DFT results

With DFT-PBEsol, we obtain for a supported 4-atom Pd cluster on hydroxylated m-HfO2(-111) bearing 2.3 terminal and 2.3 bridging OH groups per square nanometre (unreacted with the surface) (remark: the same calculation in r2SCAN+rVV10 missed its lab check; may include a change of the surface itself) a ΔE(upright or heaped − flat-lying) of -0.50 eV.

With HSE06+D3(BJ)//r²SCAN+rVV10, we obtain for a 6-atom Re cluster on monolayer WS2 (unreacted with the surface) (remark: the same calculation in r2SCAN+rVV10 missed its lab check; the program warned about an electronic state) a ΔE(upright or heaped − flat-lying) of -2.35 eV.

Calculations on the Sb_2 cluster supported on bare rutile TiO2(110) (unreacted with the surface) with r²SCAN+rVV10 (remark: this method missed its lab check; depends on the slab's thickness) yield a ΔE(upright or heaped − flat-lying) of 0.64 eV.

With HSE06+D3(BJ)//r²SCAN+rVV10, we obtain for Ni4 adsorbed on clean wurtzite ZnO(10-10) (unreacted with the surface) (remark: the same calculation in r2SCAN+rVV10 missed its lab check; the flat form isn't level) a ΔE(upright or heaped − flat-lying) of 0.59 eV.